TiVS$_{2}$Se$_{2}$ [P$\bar{6}$m2]; r2SCAN+rVV10; near-Fermi-level density of states (DOS, window half-width ≈ 0.2 eV) 0.139 states/eV per atom; spin polarisation in the vicinity of the Fermi level 56.28 %; maximum spin magnetic moment on a single atom 1.193 Bohr magnetons
Fe$_{3}$Pb [P6$_{3}$/mmc]; r2SCAN; near-Fermi-level density of states (DOS, window half-width ≈ 0.2 eV) 0.575 states/eV per atom; spin polarisation in the vicinity of the Fermi level -42.14 %; maximum spin magnetic moment on a single atom 2.827 Bohr magnetons
La$_{5}$As$_{4}$Bi [I4/mmm]; AM05; near-Fermi-level density of states (DOS, window half-width ≈ 0.2 eV) 0.093 states/eV per atom
Ni$_{4}$Pt$_{4}$Cu [I4/mmm]; PBEsol; near-Fermi-level density of states (DOS, window half-width ≈ 0.2 eV) 1.635 states/eV per atom; spin polarisation in the vicinity of the Fermi level -52.36 %; maximum spin magnetic moment on a single atom 0.632 Bohr magnetons
Zr$_{2}$BN [Cmcm]; PBEsol; near-Fermi-level density of states (DOS, window half-width ≈ 0.2 eV) 0.283 states/eV per atom; VRH shear modulus G 132.8 GPa; modulus of elasticity (Hill average) 330.7 GPa; polycrystalline Poisson's ratio ν (Hill average) 0.245; longitudinal wave velocity of the polycrystalline aggregate 7.589 km/s; polycrystalline transverse sound velocity 4.408 km/s
Mo$_{2}$Al$_{3}$ [I4/mmm]; rSCAN; near-Fermi-level density of states (DOS, window half-width ≈ 0.2 eV) 0.469 states/eV per atom
Nb$_{3}$P$_{2}$ [P4/mbm], keeping the Nb$_{3}$B$_{2}$ lattice; LDA; near-Fermi-level density of states (DOS, window half-width ≈ 0.2 eV) 0.544 states/eV per atom
Hf$_{5}$Te$_{4}$ [I4/m], [001], [100] shear strain component = +1.5%; MS1; near-Fermi-level density of states (DOS, window half-width ≈ 0.2 eV) 0.537 states/eV per atom
YB$_{6}$ [Pm$\bar{3}$m], +1% [111] uniaxial strain; r2SCAN; near-Fermi-level density of states (DOS, window half-width ≈ 0.2 eV) 0.118 states/eV per atom; elastic strain energy 0.322 meV/atom; uniaxial stress σ (positive in tension) 1.099 GPa
Y$_{4}$ScP$_{5}$ [I4/m]; vdW-DF2; near-Fermi-level density of states (DOS, window half-width ≈ 0.2 eV) 0.099 states/eV per atom
W$_{2}$V$_{2}$CN$_{3}$ [Cmmm]; r2SCAN; near-Fermi-level density of states (DOS, window half-width ≈ 0.2 eV) 0.703 states/eV per atom
Cr3Si-type V$_{3}$Ni; optB88-vdW; near-Fermi-level density of states (DOS, window half-width ≈ 0.2 eV) 1.507 states/eV per atom
GeSnC [I4$_{1}$md]; HSE06; near-Fermi-level density of states (DOS, window half-width ≈ 0.2 eV) 0.211 states/eV per atom
CoPdSi [P63/mmc]; PBEsol; near-Fermi-level density of states (DOS, window half-width ≈ 0.2 eV) 0.607 states/eV per atom
Ti$_{6}$CuTeSe [P$\bar{6}$]; r2SCAN+SOC; near-Fermi-level density of states (DOS, window half-width ≈ 0.2 eV) 0.605 states/eV per atom
Ta$_{2}$Se$_{3}$ [P2$_{1}$/m], +3% equibiaxial strain in (001), other strain components zero; optB86b-vdW; near-Fermi-level density of states (DOS, window half-width ≈ 0.2 eV) 0.471 states/eV per atom
RhAl$_{3}$ [P6$_{3}$/mmc]; PBEsol; near-Fermi-level density of states (DOS, window half-width ≈ 0.2 eV) 0.213 states/eV per atom
Ti2ZrSiGe5 [C2]; r2SCAN+SOC; near-Fermi-level density of states (DOS, window half-width ≈ 0.2 eV) 0.420 states/eV per atom
TiIrRhCd [F-43m]; LDA; near-Fermi-level density of states (DOS, window half-width ≈ 0.2 eV) 0.258 states/eV per atom; ⟨v$_{F}$⟩ 3.692 10⁵ m/s
SrMg$_{2}$InGe [I4mm]; MS-B86bl; near-Fermi-level density of states (DOS, window half-width ≈ 0.2 eV) 0.270 states/eV per atom
MnIrCoSn [F$\bar{4}$3m], +2% [110] uniaxial strain; MVS; near-Fermi-level density of states (DOS, window half-width ≈ 0.2 eV) 0.316 states/eV per atom; ⟨v$_{F}$⟩ 6.024 10⁵ m/s; spin polarisation in the vicinity of the Fermi level 31.57 %; maximum spin magnetic moment on a single atom 3.641 Bohr magnetons
HfTiPd$_{2}$Ge$_{4}$ [P4mm]; mBEEF; near-Fermi-level density of states (DOS, window half-width ≈ 0.2 eV) 0.574 states/eV per atom
Ti$_{3}$Cr$_{2}$C$_{2}$N$_{3}$ [R3m]; r2SCAN; near-Fermi-level density of states (DOS, window half-width ≈ 0.2 eV) 0.347 states/eV per atom; spin polarisation in the vicinity of the Fermi level 23.48 %; maximum spin magnetic moment on a single atom 2.663 Bohr magnetons
Li$_{2}$CdGe [Fm$\bar{3}$m]; PBEsol; near-Fermi-level density of states (DOS, window half-width ≈ 0.2 eV) 0.327 states/eV per atom; ⟨v$_{F}$⟩ 8.798 10⁵ m/s; VRH shear modulus G 20.64 GPa; modulus of elasticity (Hill average) 53.74 GPa; elastic tensor component C$_{11}$ 52.13 GPa; elastic tensor component C$_{12}$ 41.80 GPa
Ba$_{2}$AgHg$_{4}$Sb$_{3}$ [P$\bar{4}$m2]; r2SCAN (remark: doubtful); near-Fermi-level density of states (DOS, window half-width ≈ 0.2 eV) 0.345 states/eV per atom
La$_{2}$Pd$_{4}$GaAl$_{3}$ [P$\bar{4}$m2], -3.6% uniaxial deformation along [001], cell otherwise fixed; vdW-DF; near-Fermi-level density of states (DOS, window half-width ≈ 0.2 eV) 0.593 states/eV per atom
BaPbRu$_{2}$O$_{6}$ [P3m1]; r2SCAN; near-Fermi-level density of states (DOS, window half-width ≈ 0.2 eV) 0.688 states/eV per atom
BaMgZn2 [R3m]; HSE06; near-Fermi-level density of states (DOS, window half-width ≈ 0.2 eV) 0.554 states/eV per atom; ⟨v$_{F}$⟩ 4.953 10⁵ m/s
Ti$_{4}$TaC$_{5}$ [I4/m], pressurized to 5 GPa; WC; near-Fermi-level density of states (DOS, window half-width ≈ 0.2 eV) 0.223 states/eV per atom
PdAu$_{6}$Sn [I4/mmm]; HSE06; near-Fermi-level density of states (DOS, window half-width ≈ 0.2 eV) 0.228 states/eV per atom
RhAl2Cu2 [P4/m], -1.5% biaxial strain in the (001) plane; PBEsol; near-Fermi-level density of states (DOS, window half-width ≈ 0.2 eV) 0.421 states/eV per atom
Rh7Cd [Fm-3m]; LDA; near-Fermi-level density of states (DOS, window half-width ≈ 0.2 eV) 1.226 states/eV per atom